First-principles data

TeSe3O8 in C2 by GGA-PBEsol => bulk modulus K 31 GPa
Nb3MoN4 in #187, C(N) defect (next to 6 Nb), 1/16 substitution by r2SCAN+SOC => electronic density of states near the Fermi level (within about 0.4 eV) 0.321 states/eV per atom
PdCu4(010) slab in #12, t_film = 7.3 Å by r²SCAN => work function 4.6 eV
LaPdGa2Al4 in P4/mmm, neutral Ga vacancy, 32-atom cell, from the pure elements by HSE (remark: doubtful: it includes the strain energy of another functional's geometry) => ΔE_f 1.7 eV
CuInSn2 in P4/mmm, neutral Sn-on-Cu antisite, 32-atom cell, from the pure elements by LDA (remark: doubtful: it includes the strain energy of another functional's geometry) => ΔE_f 0.5 eV
La2Pd6B in #166 by r²SCAN => unit cell dimension a 5.900 Å, c 15.65 Å, density 9.787 g/cm3, mean nearest-neighbour distance 2.370 Å, shortest nearest-neighbor distance 2.203 Å
BaSrPtSi(11-20) slab in #160, t_film = 4.3 Å by r²SCAN => mean nearest-neighbour distance 2.703 Å, distance between the top and bottom atomic planes of the slab 2.669 Å, shortest nearest-neighbor distance 2.361 Å
Mg3HfZr12 in #123, neutral V(Zr) defect (site 4 of 5), supercell of 32 atoms by r²SCAN => electronic density of states near the Fermi level (within about 0.4 eV) 1.138 states/eV per atom
PbCd3SeTe3 in #25, neutral Te(Se) defect, supercell of 32 atoms by HSE => calculated largest gap near E_F 1.675 eV, calculated occupied-unoccupied gap 1.675 eV
CsH in P63/mmc, (10-10) surface, 14.9 Å film by HSE => calculated minimum direct energy gap 2.315 eV [observed: CsH (Fm-3m): band gap = 4.4 eV (at zero pressure)]
Sr2PbO4-type Cd2SnO4, Co(Sn) defect, 1/4 substitution by HSE (remark: doubtful: two programs disagree under PBEsol) => substitution energy 2.9 eV
ordered CaZnSi0.5Ge0.5 in #187, neutral V(Zn) defect (next to 3 Si), supercell of 24 atoms by r²SCAN => electronic density of states near the Fermi level (within about 0.4 eV) 0.234 states/eV per atom
ScIBr in P21/m by r2SCAN+D3(BJ) => unit cell dimension a 6.695 Å, b 3.897 Å, c 6.871 Å
CrZn4 in #87 by r2SCAN+rVV10 => net magnetization 0.8 Bohr magnetons per atom
PdV2S2Se4 in C2/m, neutral Pd-on-S antisite, 27-atom cell by r2SCAN+rVV10 => electronic density of states near the Fermi level (within about 0.4 eV) 0.296 states/eV per atom
Sr2Pd, (001)-oriented film, roughly 10 angstroms thick by SOGGA => electronic density of states near the Fermi level (within about 0.2 eV) 0.624 states/eV per atom
Pd8Ga6SnGe in R3 by SG4 => electronic density of states near the Fermi level (within about 0.4 eV) 0.219 states/eV per atom
BaCa2LaCu in #123, neutral V(Ba) defect, supercell of 30 atoms by r²SCAN => electronic density of states near the Fermi level (within about 0.4 eV) 1.082 states/eV per atom
RuZn4(110) slab in #87, t_film = 17.7 Å by r²SCAN => γ_surf 1.1 J m-2
Ca6AuAg in #139, neutral Ar(i) defect, 32-atom host supercell, chemical potentials taken from the elemental phases by r2SCAN+SOC (remark: doubtful: it includes the strain energy of another functional's geometry) => ΔE_f 2.4 eV
CaSn2Sb in #123, neutral O(i) defect, supercell of 32 atoms by GGA-PBEsol => electronic density of states near the Fermi level (within about 0.4 eV) 0.470 states/eV per atom
MgTa3B8 in #191, neutral H(i) defect, supercell of 48 atoms by r²SCAN => displacement d_max of the most displaced host atom 0.075 Å
Ag3AuS2 in Ibam by GGA-PBEsol (remark: doubtful: it relaxed to a cell whose proportions differ from the given one's by over 8%) => hole effective mass (harmonic mean over directions) 0.759 m₀, G_Hill 9.91 GPa, VRH Young's modulus 28.13 GPa, ν (Hill average) 0.419, longitudinal wave velocity of the polycrystalline aggregate 2.843 km s⁻¹
Mg4MnSTe4(100) slab in #82, t_film = 9.8 Å by HISS => largest atomic spin magnetic moment 4.558 μ_B
Ba2La2Co4O11 in Pmmm, neutral Co vacancy (6-fold site), 38-atom cell by HSEsol => total spin magnetic moment of the cell 15 μ_B, largest atomic spin magnetic moment 2.512 μ_B
La7YCo3 in #143, neutral Y(La) defect (site 3 of 3), supercell of 33 atoms by GGA-PBEsol => displacement d_max of the most displaced host atom 0.073 Å
RuO2 in P42/mnm, Co substituting for Ru, 25% Co by LDA => electronic density of states near the Fermi level (within about 0.4 eV) 0.594 states/eV per atom
Ir4Zn5(110) slab in #139, t_film = 16.9 Å by GGA-PBEsol => γ_surf 2.5 J m-2
LaAu2In(10-10) slab in #194, t_film = 12.5 Å by BEEF-vdW => electronic density of states near the Fermi level (within about 0.2 eV) 0.685 states/eV per atom
HgZn2S2Se in #160 by r2SCAN+D3(BJ) => hole effective mass (harmonic mean over directions) 0.267 m₀
ordered Mg2Sn1.5Ge1.5O8 in #156, neutral V(Mg) defect (site 2 of 4), supercell of 26 atoms by LDA => total spin magnetic moment of the cell 2 μ_B, largest atomic spin magnetic moment 0.296 μ_B
AuCu3-type UIn3, Si(In) defect, 1/24 substitution by r²SCAN (remark: doubtful: the result may have an error that comes from the set-up or the analysis) => largest atomic spin magnetic moment 2.474 μ_B